First-principles data

NdSbTe (P4/nmm) by DFT-PBEsol → volume 28.8 Å³/atom
Ca2HgSb2 (Cmc21) by DFT-HSE06 → computed band gap 0.73 eV
AlBeAgTe3 (P21) by DFT-HSE06 → computed least direct gap 2.75 eV, density 5.27 g/cm³, energy above competing phases 29 meV/atom
ZrBe2Ca2N4 (P21/c), compare: mixture by DFT (LDA) → volume in LDA 11.04 Å³ per atom, formation energy in LDA -1.552 eV per atom